Calculated properties

CsIr₂Si₂ in I4/mmm was studied in r2SCAN+rVV10, where its calculated band gap equals 0.00 eV.

CrV₂Te₃ in P6₃/mcm was studied in r2SCAN+rVV10, where its calculated band gap equals 0.00 eV.

MgTcSi₆₂ in R3m was studied in r2SCANh, where its calculated band gap equals 0.65 eV.

CsNdTe2 in R-3m was studied in DD-r2SCANH (remark: 4f levels left out), where its calculated band gap equals 2.43 eV.

Within HSE06, Mg₂Sc₂Sn₂O₉ in Pbcn is found to have a calculated band gap of 5.45 eV.

Within HSE06+D3, 6H-SiC in P63mc is found to have a calculated band gap of 2.92 eV. As measured, it has a band gap of 2.86 eV (α (mainly 6H), 298 K).

Within HSE06, Li₄Ra₃Bi₄ in Immm is found to have a calculated band gap of 0.00 eV.

Within HSE06, B₃CN₃ in Cc is found to have a calculated band gap of 1.83 eV.

barium tellurate in Pbcn was studied in HSE06, where its calculated band gap equals 4.27 eV.

Within r²SCAN, magnesium phosphate in Cmce is found to have a calculated band gap of 5.91 eV.

InTaW8Se6S12 in P63/mmc was studied in HSE06, where its calculated band gap equals 1.91 eV.

Within HSE06, Ba₃PO₂N₂F in C2/c is found to have a calculated band gap of 4.23 eV.

TlGa3(BO3)4 in R-3 was studied in HSE06, where its calculated band gap equals 4.12 eV.

Within r²SCAN, Cu9Au2Ge in P4/mmm is found to have a calculated band gap of 0.00 eV.

Mg₄HfTi₃N₈ in C2/m was studied in an optimally tuned hybrid with spin-orbit coupling, where its calculated band gap equals 1.24 eV.

Within r²SCAN, Sc₂₇GeN₂₄ in P4mm is found to have a calculated band gap of 0.00 eV.

Hf₃₁RuO₆₄ in P1 was studied in HSE06, where its calculated band gap equals 2.42 eV.

Within r²SCAN, Ti₁₃Mo₆N₂₁ in P3̄1m is found to have a calculated band gap of 0.00 eV.

RhSn₁₀Ge₄SbO₃₂ in P1 was studied in HSE06, where its calculated band gap equals 1.96 eV.

CuAlTe2 in I-42d was studied in HSE06, where its calculated band gap equals 2.19 eV. In the lab, CuAlTe2 (I-42d) shows a band gap of 2.06 eV (chalcopyrite, 300 K).

Within r²SCAN, Be₂Ge₂AsP₃ in C2 is found to have a calculated band gap of 1.03 eV.

LaAsS in Pnma was studied in HSE06, where its calculated band gap equals 0.63 eV.

Within r2SCAN+rVV10, SnPBr in I41/a is found to have a calculated band gap of 1.25 eV.

LiMgAl3P4 in Pmn21 was studied in HSE06 with spin-orbit coupling, where its calculated band gap equals 2.57 eV.